DFT (PBEsol) gives W₂Mo (010) in Fmmm (4.5 Å thick layer) a mean nearest-neighbour (NN) spacing of 2.572 Å, a slab thickness between the outermost nuclei of 2.044 Å and a closest atom–atom distance of 2.559 Å.
PBE+D3(BJ) predicts that a sheet of TiSn₂S₆ in C2/m (1-layer slab) has a mean nearest-neighbour (NN) spacing of 2.504 Å, a vertical distance between the top and bottom atoms of 2.983 Å, a lattice parameter a of 3.569 Å and a lattice parameter b of 18.76 Å.
DFT (PBEsol) predicts that a (001) slab of monteponite (cadmium oxide) (21.2 Å thick layer) has a mean nearest-neighbour (NN) spacing of 2.340 Å, a slab thickness between the outermost nuclei of 18.77 Å and a closest atom–atom distance of 2.328 Å.
DFT (PBE) predicts that a (0001) film of Ag (about 14 Å thick, with Ni for the outermost Ag) has a mean nearest-neighbour (NN) spacing of 2.763 Å, a vertical distance between the top and bottom atoms of 11.35 Å and a separation between a replacement atom and the closest atom in the rest of the thin film of 2.676 Å.
DFT (PBEsol) gives SrCa₂Ga₃Ge₃H₃ in R3 (remark: doubtful) a mean nearest-neighbour (NN) spacing of 2.089 Å.
DFT (PBE) predicts that the (010) surface of KEuAu2Al2 in Cm (7.3 Å film) has a mean nearest-neighbour (NN) spacing of 2.802 Å, a slab thickness between the outermost nuclei of 6.603 Å and a closest atom–atom distance of 2.541 Å.
DFT (PBEsol) gives Ta₃MoCo₂ (110) in Fmm2 (6.4 Å thick layer) a mean nearest-neighbour (NN) spacing of 2.480 Å, a slab thickness between the outermost nuclei of 5.101 Å and a closest atom–atom distance of 2.415 Å.
DFT (PBE) gives GaAl₃Sb₄ (112̄0) in R3m (6.6 Å thick layer) a mean nearest-neighbour (NN) spacing of 2.690 Å, a slab thickness between the outermost nuclei of 4.934 Å and a closest atom–atom distance of 2.676 Å.